| Compound | Symmetry | Case | Theory | Remark | Result |
|---|---|---|---|---|---|
| Sr2FeAs2O8 | No. 12 | - | PBE+U | - | a-axis lattice constant 12.04 angstrom; lattice parameter b 5.425 angstrom; c 6.887 angstrom; angle between the a and c axes of the conventional cell 108.5 deg |
| GaVGe2 | No. 186 | - | DFT-PBE | - | formation energy per atom 0.32 eV per atom |
| Zn2PbGeO6 | No. 146 | - | hybrid DFT (HSE06) | doubtful: the step to a band edge, which was taken from another method's bands, may not hold here | calculated minimum direct band gap 1.835 eV |
| Al4Sb3N | No. 215 | - | PET-OMat-S (machine-learned potential) | without LO-TO splitting | top zone-centre optical mode 452 1/cm |
| cubic perovskite BaNbO3 | No. 221 | - | SevenNet-l3i5 (machine-learned potential) | - | formation energy per atom -2.76 eV per atom |
| GaAlAs2 | P3m1 | -2% biaxial strain in the (0001) plane | DFT-PBEsol | - | V/N 22.3 Å³ per atom |
| B20 PtAl | - | pressurized to 12 GPa | EAM (force field) | - | V/N 14.3 Å³ per atom |
| Ti4C3N | No. 221 | ε = +3% along [001], all other strain components zero | DFT-PBEsol | - | mean distance to the closest neighbouring atom 2.135 angstrom; shortest bond length from C to its first coordination sphere 2.135 angstrom; distance from C to its farthest first-shell neighbor 2.199 angstrom |
| NaLiNb2Se6 | No. 146 | - | DFT-PBE | doubtful | average high-frequency dielectric constant 18.91; polarization-averaged long-wavelength refractive index 4.348 |
| Ga3AlSb4 | Pmm2 | - | HSE06@PBE | - | calculated bandgap energy 1.04 eV |
| In3Ga2AlN6 | Cm | - | GFN1-xTB (tight binding) | - | V/N 14.8 Å³ per atom |
| In2SeS | No. 160 | - | r2SCAN+D3(BJ) | - | calculated minimum direct band gap 1.051 eV |